DFT results

DFT-HSE06 run on an N vacancy near the interface of Si3N4 on GaN(1-100), 0.5 Å into the GaN from interface 2, at a site bonded to 3 Ga + 1 Si (remark: one site in one model; one charge is only metastable; this method missed its lab check) finished: transition level above valence band of amorphous Si3N4 (-1/-3) = 3.13 eV, transition level below conduction band of amorphous Si3N4 (-1/-3) = 1.31 eV, transition level above valence band of GaN (-2/-3) = 4.07 eV, transition level below conduction band of GaN (-2/-3) = -0.86 eV, transition level above valence band of amorphous Si3N4 (-2/-3) = 3.06 eV, transition level below conduction band of amorphous Si3N4 (-2/-3) = 1.39 eV
DD-PBE0 on HSE06 geometries run on α-quartz SiO2 (space group P3221), Al-Ga pair (Al_{Si}–Ga_{Si}), charge -1, spin 1/2, about C1 symmetry, nucleus: Ga with 4 O at 1.78 to 1.90 Å, part of the defect, 1.9 Å from the atom with the most spin finished: quadrupole coupling eQVzz/h of ⁶⁹Ga = 34.6 MHz, net spin on the atom (in its Voronoi cell) = -0.005 electrons
DFT-r2SCAN run on wurtzite GaN with Li on 16.7% of the cation sites and Ta on 16.7% of the cation sites, stress-free, one quasi-random Ga32Li8Ta8N48 cell, single domain (remark: not checked against measurements) finished: elastic constant C11 = 247 GPa, elastic constant C12 = 108 GPa, elastic constant C13 = 81 GPa, elastic constant C33 = 185 GPa, elastic constant C44 = 73 GPa
DFT-r2SCAN run on regular Si-Si bond with an added N atom near the Si4O5N2/Si(001) interface, depth in a-Si4O5N2 = 0.1 Å, relative to interface 2 (remark: one site in one model; a lower state of another sort isn't counted; not checked against measurements) finished: passivation reaction energy (negative if exothermic) exchanging atoms with N2 molecules (Fermi level at mid-gap of Si) = -0.98 eV, passivation reaction energy (negative if exothermic) from NH3, releasing 3/2 H2 (Fermi level at mid-gap of Si) = 0.01 eV